compound; symmetry; method; titanium 3d occupation number per atom; occupied Ti 3d band center relative to the Fermi level [eV]; tantalum 5d occupation number per atom; occupied Ta 5d band center relative to the Fermi level [eV]; niobium 4d occupation number per atom; occupied Nb 4d band center relative to the Fermi level [eV]
TiTaNb14; Cmmm; r²SCAN; 2.7; -1.25; 3.9; -1.65; 4.3; -1.64